{"compound": "GaO", "space_group": "Immm, no. 71", "system": "P = 8 GPa", "method": "HLE16", "calculated smallest direct gap [eV]": 3.016}